We ran r²SCAN (on a learned potential's structures, which DFT didn't relax again where its forces were small, with any size correction from that potential's own relaxations) on Sc2Ti2O7 (C2/m) (ion: O, by: vacancy, directions: 1) (remark: here with no correction for the supercell's size) and found that its migration energy for vacancy-mediated O diffusion along the most favorable pathway is 1.19 eV.

We ran r2SCAN on Mn6FeCo5 (Immm) and found that its theoretical band gap is 0.00 eV.

We ran the Wannier-Mott model (on r²SCAN's masses and permittivity) on CdZnSe2 (P-4m2) and found that its Wannier–Mott exciton Rydberg energy Ry* is 0.025 eV and its effective Bohr radius of the Mott-Wannier exciton is 44.8 Å.

When Ge_Se in Ag2HgGeSe2S2 (C2) is calculated with the study of a defect (r²SCAN+rVV10, against HSE06's band edges), the defect formation enthalpy at mid-gap EF under the growth conditions most favourable to the defect is 1.23 eV.

We ran r²SCAN+rVV10 on an AgHg2InTe4(110) slab (I-42m) and found that its specific surface energy is 0.33 J m-2.

When L12 ScIr3 (Pm-3m) is calculated with r2SCAN, the current spin polarisation (positive for majority spin) is 0.00 %, the ħω_p (minimum over directions) is 6.28 eV, the max. eigenvalue of the ωp tensor is 6.28 eV, the ρ × λ is 6.3 10⁻¹⁶ Ω m², the best-axis resistivity scaling figure of merit ρ0 × λ is 6.3 10⁻¹⁶ Ω m² and the product of bulk resistivity and mean free path along the least favourable axis is 6.3 10⁻¹⁶ Ω m².

When Cu_Ni in CdI2-type NiO2 is calculated with the study of a defect (r²SCAN+rVV10, along one configuration coordinate), the full width at half-maximum (FWHM) of the defect-related PL band at 300 K is 0.28 eV and the Huang-Rhys factor of the defect is 2.9.

We ran r2SCAN on eta2-CuAl and found that its ΔE for the lowest-energy site swap of two unlike atoms is 0.70 eV.

When NbCu3 (Pmmn) is calculated with r2SCAN, the D_calc is 8.98 g cm⁻³, the energy above the convex hull of competing phases is 94 meV atom⁻¹, the atomization energy per atom is 4.45 eV atom⁻¹ and the DOS at the Fermi level is 0.29 per eV per atom.

When a Pd5AlP(111) slab (P4/mmm) is calculated with r2SCAN, the vacuum work function is 4.80 eV.

We ran r2SCAN on a Pd3Au13(011) slab (Amm2) and found that its specific surface energy is 1.15 J m-2.

When Sr2Pd3 (Cmce) is calculated with r2SCAN, the E_form is -0.65 eV atom⁻¹.